DFT results

When MoCl5 adsorbed on bare Ru(0001) (coverage 0.99 per nm², intact) is calculated with rev-vdW-DF2, the closest bonding distance of adsorbate Mo to surface Ru is 2.46 Å. We ran rev-vdW-DF2 on MoOCl4 adsorbed on bare RuAl(110) (coverage 1.00 per nm², intact) (remark: at best metastable, as a reacted form is lower in r2SCAN+rVV10) and found that its closest bonding distance of adsorbate Mo to surface Ru is 2.77 Å.